| Formula | Symmetry | Case | Functional | Result |
|---|---|---|---|---|
| InCuO | Cmme | at 6 GPa | PBE+D3(BJ) | volume per atom 14.9 Å^3/atom |
| Sn2OF2 | C2/m, #12 | under biaxial strain of +0.5% in the (001) plane | rev-vdW-DF2 | E_strain -0.090 meV atom⁻¹; mean in-plane stress (negative in compression) 0.166 GPa |
| GaAl2N3 | Cm, #8 | Cm configuration, 50% heteroatomic pairs | PBEsol | ΔEf -1.22 eV atom⁻¹ |
| K2NiO2 | I4/mmm, #139 | (001) biaxial strain, ε∥ = -3.6%, ε⊥ = 0 | PW91 | lowest ω_opt(Γ) (< 0 if imaginary) 87.53 cm-1 |